We ran r²SCAN+rVV10 on the reaction Si-CH3 + HCl → Si-Cl + CH4 of one molecule with one Si-CH3 bond in hydrogenated amorphous silicon carbonitride (SiCN:H) with 39% H (modelled as Si36N22C28H54) (at one 1.87 Å bond picked as typical, with the attacked Si bonded to 1 H and 3 C, and the leaving C to 3 H and 1 Si at angles of 105°, 113° and 114° to the bond) (remark: not checked against measurements; the glass is a bond-switching model) and found that its reactant complex energy with respect to the isolated molecule and the empty glass is -0.61 eV.
When the reaction Si-CH3 + HCl → Si-Cl + CH4 of one molecule with one Si-CH3 bond in porous organosilica glass (SiCOH) with Me/Si = 2/3 (simulation cell: Si₂₇C₁₈O₄₅H₅₄) (attack on Si bonded to 3 O and 1 C, cleaving one typical 1.83 Å bond to C that carries 3 H and 1 Si, at 110°, 110° and 112° to that bond) is calculated with PBE0-D3(BJ) on r²SCAN+rVV10 geometries (remark: not checked against measurements; the glass is a bond-switching model), the reactant complex energy with respect to the isolated molecule and the empty glass is -0.36 eV.